Task: estimate the PBE result for orthorhombic GaCuSTe (space group I2_12_12_1, #24) (-2.4% biaxial strain parallel to (010)).
Answer: E_strained − E_unstrained 6.461 meV atom⁻¹ and avg. in-plane stress (+ = tension) -1.822 GPa

Task: estimate the PBEsol result for monoclinic Mg4SSe3 (space group Pm, #6) (uniaxial [001] strain of -2.4%).
Answer: E_strained − E_unstrained 1.926 meV atom⁻¹ and axial stress under uniaxial loading (tensile positive) -0.979 GPa

Task: estimate the PET-OMat-S (machine-learned potential) result for B20 RuGe (space group P213) (-3% biaxial strain in the (001) plane).
Answer: E_strained − E_unstrained 17.46 meV atom⁻¹ and avg. in-plane stress (+ = tension) -6.784 GPa

Task: estimate the SevenNet-0 (machine-learned potential) result for hexagonal ZnS (space group P6_3mc, #186) (shear strain of +2.25% between the [1-100] and [0001] directions).
Answer: E_strained − E_unstrained 0.882 meV atom⁻¹ and shear stress τ 0.618 GPa

Q: What does PET-OMAD-S+D3(BJ) (machine-learned potential) give for monoclinic Sn2ZrHfS8 (space group Pm, #6) (+2% biaxial strain parallel to (001))?
A: The E_strained − E_unstrained is 5.368 meV atom⁻¹ and the avg. in-plane stress (+ = tension) is 1.967 GPa.

Q: What does PBE give for elpasolite (AlNaK2F6) (+1.5% biaxial strain parallel to (111))?
A: The E_strained − E_unstrained is 1.200 meV atom⁻¹ and the avg. in-plane stress (+ = tension) is 1.263 GPa.

Task: estimate the GFN1-xTB (tight binding) result for monoclinic SiGe (space group Cm, #8) (uniaxial [100] strain of -3%).
Answer: E_strained − E_unstrained 8.157 meV atom⁻¹ and axial stress under uniaxial loading (tensile positive) -3.475 GPa

Q: What does EAM (force field) give for C15 Mo2Zr (space group Fd-3m, #227) (uniaxially strained by +1.6% along [110], zero transverse strain)?
A: The E_strained − E_unstrained is 4.907 meV atom⁻¹ and the axial stress under uniaxial loading (tensile positive) is 5.377 GPa.

Q: What does PBEsol give for α-GeTe (space group R3m, #160) (-0.8% biaxial strain parallel to (0001))?
A: The E_strained − E_unstrained is 1.140 meV atom⁻¹ and the avg. in-plane stress (+ = tension) is -0.826 GPa.

Q: What does PET-MAD-S 1.6 (machine-learned potential) give for orthorhombic TaAsO5 (space group Pnma, #62) (shear strain of +2.4% between the [100] and [001] directions)?
A: The E_strained − E_unstrained is 0.805 meV atom⁻¹ and the shear stress τ is 0.841 GPa.

Q: What does MACE-MPA-0 (machine-learned potential) give for rhombohedral Nb2Hf3C5 (space group R-3m, #166) (+2.4% biaxial strain in (0001), no Poisson relaxation)?
A: The E_strained − E_unstrained is 28.92 meV atom⁻¹ and the avg. in-plane stress (+ = tension) is 15.18 GPa.

Task: estimate the MACE-MPA-0 (machine-learned potential) result for In5P4As (space group R3m) (+3% biaxial strain in the (0001) plane, other dimensions held).
Answer: E_strained − E_unstrained 22.14 meV atom⁻¹ and avg. in-plane stress (+ = tension) 4.044 GPa

Task: estimate the PET-OMat-S (machine-learned potential) result for antiperovskite SnCo3C (-1.2% biaxial strain parallel to (001)).
Answer: E_strained − E_unstrained 3.483 meV atom⁻¹ and avg. in-plane stress (+ = tension) -4.171 GPa

Q: What does rev-vdW-DF2 give for SnMoO5 (space group P21/m) (-0.8% biaxial strain in the (001) plane)?
A: The E_strained − E_unstrained is 1.471 meV atom⁻¹ and the avg. in-plane stress (+ = tension) is -2.103 GPa.

Task: estimate the PET-OMat-S+D3(BJ) (machine-learned potential) result for rhombohedral Zn3Mg4O7 (space group R3m, #160) (+1% biaxial strain parallel to (0001)).
Answer: E_strained − E_unstrained 2.019 meV atom⁻¹ and avg. in-plane stress (+ = tension) 3.368 GPa

Q: What does MEAM (force field) give for AlN (space group F-43m) (+1% biaxial strain in the (111) plane)?
A: The E_strained − E_unstrained is 2.400 meV atom⁻¹ and the avg. in-plane stress (+ = tension) is 3.643 GPa.